Computed values

Task: estimate the r2SCAN meta-GGA result for cubic Ir2ScY (space group Fm-3m, #225).
Answer: L* value 78, colour parameter a* 3, b* value 30 and chroma in the CIE L*a*b* colour space 30

Task: estimate the r2SCAN meta-GGA result for Mg3V2Al18 (space group Fd-3m).
Answer: L* value 86, colour parameter a* -1, b* value -2 and chroma in the CIE L*a*b* colour space 3

Q: What does r2SCAN meta-GGA give for tetragonal ZnPtPd6 (space group P4/mmm, #123)?
A: The L* value is 86, the colour parameter a* is 1, the b* value is 6 and the chroma in the CIE L*a*b* colour space is 6.

Q: What does r2SCAN meta-GGA give for monoclinic ZnCu3Ba (space group P21/m, #11)?
A: The L* value is 82, the colour parameter a* is 1, the b* value is 4 and the chroma in the CIE L*a*b* colour space is 4.

Q: What does r2SCAN meta-GGA give for tetragonal Pt2CoZr (space group P4/mmm, #123)?
A: The L* value is 82, the colour parameter a* is 2, the b* value is 1 and the chroma in the CIE L*a*b* colour space is 2.

Task: estimate the r2SCAN meta-GGA result for Y5Sn3 (space group P63/mcm).
Answer: L* value 75, colour parameter a* 0.00, b* value 3 and chroma in the CIE L*a*b* colour space 3

Q: What does r2SCAN meta-GGA give for half-Heusler HfIrAs (space group F-43m)?
A: The L* value is 71, the colour parameter a* is 0.00, the b* value is -3 and the chroma in the CIE L*a*b* colour space is 3.

Q: What does r2SCAN meta-GGA give for HfPdPt (space group I4mm)?
A: The L* value is 68, the colour parameter a* is 2, the b* value is 1 and the chroma in the CIE L*a*b* colour space is 2.

Task: estimate the r2SCAN meta-GGA result for orthorhombic Ca3Ge5 (space group Cmcm, #63).
Answer: L* value 76, colour parameter a* 1, b* value -6 and chroma in the CIE L*a*b* colour space 6

Task: estimate the r2SCAN meta-GGA result for cubic Zn4VSc (space group F-43m, #216).
Answer: L* value 80, colour parameter a* -2, b* value 1 and chroma in the CIE L*a*b* colour space 2

Q: What does r2SCAN meta-GGA give for Mg3Pd4Ga7 (space group C2/m)?
A: The L* value is 82, the colour parameter a* is -1, the b* value is 1 and the chroma in the CIE L*a*b* colour space is 2.

Q: What does r2SCAN meta-GGA give for monoclinic PtMo2 (space group C2/m, #12)?
A: The L* value is 84, the colour parameter a* is 0.00, the b* value is 2 and the chroma in the CIE L*a*b* colour space is 2.

Q: What does r2SCAN meta-GGA give for tetragonal BiIn2Pd5 (space group I4/mmm, #139)?
A: The L* value is 80, the colour parameter a* is 1, the b* value is 8 and the chroma in the CIE L*a*b* colour space is 8.

Q: What does r2SCAN meta-GGA give for monoclinic Cu4PdGe (space group C2/m, #12)?
A: The L* value is 82, the colour parameter a* is 3, the b* value is 6 and the chroma in the CIE L*a*b* colour space is 6.

Task: estimate the r2SCAN meta-GGA result for TaW4Mo (space group P21/m).
Answer: L* value 78, colour parameter a* 2, b* value 1 and chroma in the CIE L*a*b* colour space 3

Task: estimate the r2SCAN meta-GGA result for Mg2InSn (space group P4/mmm).
Answer: L* value 91, colour parameter a* -4, b* value 2 and chroma in the CIE L*a*b* colour space 4